Simulation summary

r²SCAN+U shifted to the HSE06 gap run on tetragonal ScZrMoO6 in P4_2nm finished: refractive index at long wavelengths = 2.32, electronic permittivity = 5.40, refractive index at 589 nm = 2.51, birefringence at long wavelengths = 0.014, birefringence at 589 nm = 0.068, onset of direct absorption at 1 per μm = 2.18 eV